formula & symmetry & case & theory & result \\
\hline
orthorhombic YSc2Sn4 & Immm & - & PET-OMat-S (machine-learned potential) & atomic volume 26 Å³/atom \\
cubic Pb2CrWO6 & Fm-3m & +1.6% uniaxial strain along [110], other dimensions held & HSE06 & largest local magnetic moment (spin contribution) 2.675 μB \\